{"formula": "Na3Ge5SbO14", "sg": "P321, No. 150", "xc": "r2SCAN", "bulk modulus [GPa]": 73}
{"formula": "Li2Ba2Mg2Al2GeSiN8", "sg": "P1, No. 1", "xc": "r2SCAN", "r2SCAN electronic dielectric constant": 5.03}
{"formula": "InZr2N2", "sg": "P4/nmm", "xc": "r2SCAN", "heat of formation [eV/atom]": -1.42}
{"formula": "Li2Sr3Al2ON4", "sg": "P21/c, No. 14", "xc": "DD-r²SCANH with spin-orbit coupling", "lowest direct band-to-band transition energy minus band gap in DD-r2SCANH [eV]": 0.04}
{"formula": "Pb2Zr2O7", "sg": "Fd-3m, No. 227", "xc": "r2SCAN", "heat of formation [eV/atom]": -2.36}
{"formula": "YbPtInGa", "sg": "Cmc21, No. 36", "xc": "r2SCAN", "volume per atom [A^3/atom]": 20.3}
{"formula": "Mn2Pt5Ga", "sg": "Pbam, No. 55", "xc": "r2SCAN", "shear modulus of elasticity [GPa]": 74, "Young modulus [GPa]": 198}
{"formula": "CeZr6Sn16TcO48", "sg": "C2/m, No. 12", "xc": "r2SCAN", "heat of formation [eV/atom]": -2.29}